HSE06 with spin-orbit coupling gives AgInAl2Te5 [P1] a Rashba parameter at the conduction band minimum (HSE06) of 0.22 eV Å, a fraction of the CBM spin texture along a single axis (HSE06) of 81 %, a HSE06 overall share of conduction-band-edge spins along a single axis of 81 %, a ΔE_valley (VBM, HSE06) of 0.000 meV and an E_g^dir − E_g (HSE06+SOC) of 0.01 eV.